Computed values

According to r²SCAN+rVV10, Si-site Cu (Cu_Si) in akimotoite (MgSiO3) (R-3, No. 148) (1 in 8) has a net magnetic moment of the simulation cell (spin only) of 1 μB and a largest atomic spin magnetic moment of 0.563 μB.
At the DFT (r2SCAN) level, a neutral Se-on-Au antisite (2-fold site) in ScAuOSe (P21) (32-atom cell) (remark: doubtful) shows a net magnetic moment of the simulation cell (spin only) of 0.332 μB and a largest atomic spin magnetic moment of 0.069 μB.
At the DFT (r2SCAN) level, O-site Cl (Cl_O) in VTiO3 (R-3, No. 148) (1 in 24) shows a net magnetic moment of the simulation cell (spin only) of 1 μB and a largest atomic spin magnetic moment of 2.065 μB.
At the DFT (r2SCAN) level, a neutral Ga vacancy (6-fold site) in MgZnGa4O8 (R3m) (56-atom cell) shows a net magnetic moment of the simulation cell (spin only) of 3 μB and a largest atomic spin magnetic moment of 0.655 μB.
At the DFT (r2SCAN) level, Sc substituting for Ti in Ba2ZrTiO6 (P4mm) (1 in 4) shows a net magnetic moment of the simulation cell (spin only) of 0.999 μB and a largest atomic spin magnetic moment of 0.118 μB.
According to DFT (r2SCAN), Ti-site In (In_Ti) in TiCdO3 (Pmc2_1, No. 26) (1 in 8) has a net magnetic moment of the simulation cell (spin only) of 0.928 μB and a largest atomic spin magnetic moment of 0.131 μB.
According to BEEF-vdW, Pb substituting for Ga in MnGaGe (P4/nmm) (1 in 8) (remark: doubtful) has a net magnetic moment of the simulation cell (spin only) of 19.77 μB.
At the r²SCAN+rVV10 level, a Cu substitutional on B in magnesium boron nitride (P6₃/mmc) (site fraction 1/6) shows a net magnetic moment of the simulation cell (spin only) of 2 μB and a largest atomic spin magnetic moment of 0.499 μB.